First-principles data

InAl3P4 [P-43m], Sn on P's site, an ordered alloy | DFT-HSE06 (remark: not checked against measurements) | lower end of the stable charge-state range: -1 e